Simulation summary

Calculations on Se$_\text{Te}$ in Y$_{4}$As$_{3}$Te in Pmmm (substituted fraction x = 1/4) with DFT (PBEsol) yield a density of states within about 0.4 eV of the Fermi energy of 0.240 states/eV per atom.
Calculations on a (11$\bar{2}$0)-oriented LaFeO$_{3}$ surface in R$\bar{3}$c (5.4 Å thin film) with PET-OMat-S (machine-learned potential) yield an E$_{surf}$ of 0.8 J m-2.
With optPBE-vdW, we obtain for As$_\text{Se}$ in Ba$_{2}$RuO$_{2}$Se$_{2}$ in C2/m (doped with 12.5% arsenic) (remark: doubtful: the cells may differ in a second way, such as a distortion that only some of them made, so their differences needn't come from the stated change) a calculated maximum gap around the Fermi energy of 0.350 eV and a calculated E$_{LUMO}$ − E$_{HOMO}$ of 0.350 eV.
With hybrid DFT (HSE06), we obtain for Pd$_\text{Sn}$ in pyrite-type SnO$_{2}$ (substituted fraction x = 1/8) a substitution energy E$_{sub}$ of 4.4 eV.
With r2SCAN+SOC, we obtain for a (101)-oriented Ca$_{3}$Ag$_{2}$Zn surface in P4/mmm (6.9 Å thin film) (remark: doubtful: it includes the strain energy of another functional's geometry) an E$_{surf}$ of 0.8 J m-2.
Calculations on Mn$_{2}$FeSn in F$\bar{4}$3m with DFT (r2SCAN) yield a density of states within about 0.2 eV of the Fermi energy of 1.096 states/eV per atom, an average v$_{F}$ of 2.579 10⁵ m/s, a DOS spin polarization near E$_{F}$ of -63.09 % and a maximum atom-resolved spin moment of 3.655 μB.
With DFT (r2SCAN), we obtain for Mn$_\text{Ru}$ in rutile-type RuO$_{2}$ (substituted fraction x = 1/8) (remark: doubtful: the cells may be in different spin or electronic states, so their differences needn't come from the stated change) a cell length a of 4.497 angstrom, a lattice parameter c of 3.072 angstrom and a ΔV$_{atom}$/V$_{atom}$ of -0.355 %.
With DFT (PBEsol), we obtain for neutral Ba$_\text{Sr}$ in BaSr$_{2}$S$_{3}$ in P$\bar{3}$m1 (cell size N$_{atoms}$ = 24) a calculated maximum gap around the Fermi energy of 2.065 eV and a calculated E$_{LUMO}$ − E$_{HOMO}$ of 2.065 eV.
With PBEsol+DMFT, we obtain for Lu substituting for Sc (site 1 of 3) in Sc5RuAu4 in P4/mmm (20% Lu) a long-time d-shell moment in the paramagnet (maximum over sites) of 0.041 μB and a largest equal-time local magnetic moment of any d shell of 1.439 μB.
Calculations on neutral H$_\text{i}$ in ordered In$_{0.75}$Al$_{0.25}$Sb in P$\bar{1}$ (32-atom supercell, elemental reference states) with hybrid DFT (HSE06) (remark: doubtful: it includes the strain energy of another functional's geometry) yield a defect formation enthalpy ΔH$_{f}$ of 0.8 eV.
With hybrid DFT (HSE06), we obtain for Ce$_\text{La}$ in La$_{2}$Rh$_{2}$In in P4/mbm (substituted fraction x = 1/12) a substitution energy E$_{sub}$ of -0.4 eV.
With DFT (LDA), we obtain for S$_\text{Sb}$ (site 6 of 8) in ordered In$_{0.75}$Ga$_{0.25}$Sb in Cm (substituted fraction x = 1/24) (remark: doubtful: it includes the strain energy of another functional's geometry) a substitution energy E$_{sub}$ of -0.6 eV.
With DFT (r2SCAN), we obtain for Bi substituting for Sb (site 3 of 3) in In6P2AsSb3 in Pm (1 in 6) a substitution energy E$_{sub}$ of 0.5 eV.
Calculations on C$_\text{B}$ in Ta$_{2}$CrB$_{2}$ in P4/mbm (substituted fraction x = 1/12) with DFT (PBEsol) yield a substitution energy E$_{sub}$ of 1.2 eV.
Calculations on a neutral O vacancy (site 1 of 4) in W2ReO9 in Cmmm (24-atom cell, from the pure elements) with DFT (r2SCAN) yield a defect formation enthalpy ΔH$_{f}$ of 3.7 eV.
Calculations on Pb$_\text{In}$ (next to 2 P and 2 Sb) in ordered In$_{0.2}$Ga$_{0.8}$P$_{0.5}$Sb$_{0.5}$ in Cm (substituted fraction x = 1/4) with DFT (r2SCAN) yield a calculated E$_{LUMO}$ − E$_{HOMO}$ of 0.000 eV.
With Stillinger-Weber (force field), we obtain for ordered Cd$_{0.8}$Hg$_{0.2}$S$_{0.8}$Se$_{0.2}$ in Imm2 (remark: without LO-TO splitting) an ω$_{max}$(Γ) of 379 cm-1.
With DFT (r2SCAN), we obtain for neutral O$_\text{i}$ in LiV$_{3}$O$_{8}$ in P2$_{1}$/m (cell size N$_{atoms}$ = 48) a largest displacement magnitude among host-lattice atoms of 0.699 angstrom.
With DFT (PBEsol), we obtain for HoFe2B2 in I4/mmm a density of states within about 0.2 eV of the Fermi energy of 1.687 states/eV per atom, a DOS spin polarization near E$_{F}$ of -77.18 % and a maximum atom-resolved spin moment of 3.727 μB.
Calculations on the (11-20) surface of CaNiSi2 in P63/mmc (3.8 Å film) with r2SCAN+rVV10 yield a density of states within about 0.2 eV of the Fermi energy of 0.733 states/eV per atom.
Calculations on Ti$_{2}$BN in Cmcm with DFT (PBEsol) yield a density of states within about 0.2 eV of the Fermi energy of 0.347 states/eV per atom.
With DFT (PBEsol), we obtain for LaNiBi in F$\bar{4}$3m a calculated maximum gap around the Fermi energy of 0.398 eV and a calculated E$_{LUMO}$ − E$_{HOMO}$ of 0.398 eV.
Calculations on a neutral O vacancy (next to 1 Hf, 1 Nb and 1 Ti) in HfNbTi2O8 in C222 (36-atom cell, from the pure elements) with hybrid DFT (HSE06) (remark: doubtful: it includes the strain energy of another functional's geometry) yield a defect formation enthalpy ΔH$_{f}$ of 5.7 eV.
Calculations on Na$_\text{Ba}$ (site 2 of 2) in Ba$_{3}$HfSn$_{2}$O$_{9}$ in P$\bar{3}$m1 (substituted fraction x = 1/9) with hybrid DFT (HSE06) yield a calculated maximum gap around the Fermi energy of 4.198 eV, a calculated E$_{LUMO}$ − E$_{HOMO}$ of 0.000 eV and a maximum atom-resolved spin moment of 0.047 μB.